Q: What does r2SCAN give for a (001) slab of copper(II) hexafluorozirconate (CuZrF6) (C2/m, monoclinic) (12.4-Å-thick slab)?
A: The conduction band minimum below the vacuum level is 7.18 eV.

Q: What does SCAN+rVV10 give for Cs2CuAuCl2Br4 (100) (I4/mmm, tetragonal) (14.9-Å-thick slab)?
A: The conduction band minimum below the vacuum level is 4.95 eV.

Task: estimate the r²SCAN+D4 result for the (100) surface of MgCd2SSe2 (Cmc21) (18.9 Å film).
Answer: conduction band minimum below the vacuum level 4.19 eV

Task: estimate the PBEsol+D3 result for a 2D sheet of InSbO3 (R-3, rhombohedral) (3-layer-thick film).
Answer: conduction band minimum below the vacuum level 2.31 eV

Q: What does BEEF-vdW give for SrIn2N2 (11-20) (P6_3/mmc, hexagonal) (3.5-Å-thick slab)?
A: The conduction band minimum below the vacuum level is 2.71 eV.

Task: estimate the r²SCAN+D3(BJ) result for a 2D sheet of WMo4S5Se5 (Cm, monoclinic) (1L) (remark: doubtful).
Answer: conduction band minimum below the vacuum level 4.14 eV

Q: What does PBEsol give for In3GaPAs3 (010) (Cm, monoclinic) (6.3-Å-thick slab)?
A: The conduction band minimum below the vacuum level is 4.66 eV.

Task: estimate the MVS result for a (001) slab of stannous sulfide (SnS) (P4/nmm, tetragonal) (11.5-Å-thick slab).
Answer: conduction band minimum below the vacuum level 3.51 eV
Experimentally, SnS (Pnma) has an electron affinity of 3.65 eV (single crystal, 300 K, XPS and IPES).

Task: estimate the HISS result for the (010) surface of InTaO3 (C2/m) (8.3 Å film).
Answer: conduction band minimum below the vacuum level 2.64 eV

Task: estimate the r2SCAN result for a (100) slab of cadmium(II) telluride (CdTe) (Pnma, orthorhombic) (14.1-Å-thick slab).
Answer: conduction band minimum below the vacuum level 4.87 eV
Measurements on CdTe (cubic, F-43m) find an electron affinity of 4.4 eV.

Q: What does LDA give for MgSnGe2O6 (001) (C2/c, monoclinic) (10.7-Å-thick slab)?
A: The conduction band minimum below the vacuum level is 3.56 eV.

Q: What does r2SCAN give for CsNa5Bi2 (11-20) (P3m1, trigonal) (5.4-Å-thick slab)?
A: The conduction band minimum below the vacuum level is 2.19 eV.

Q: What does HSE06 give for the (100) surface of RbBa2TaO5 (Immm) (8.1 Å film)?
A: The conduction band minimum below the vacuum level is 0.82 eV.

Q: What does HSE06 give for BaZnCl4 (001) (Pbcn, orthorhombic) (10.2-Å-thick slab)?
A: The conduction band minimum below the vacuum level is 2.52 eV.

Q: What does HISS give for a 2D sheet of Mo2SSe2Te (Cm, monoclinic) (1L) (remark: doubtful)?
A: The conduction band minimum below the vacuum level is 3.45 eV.

Task: estimate the HISS result for the (11-20) surface of Cd3ZnS3Te (P3m1) (10.3 Å film).
Answer: conduction band minimum below the vacuum level 3.68 eV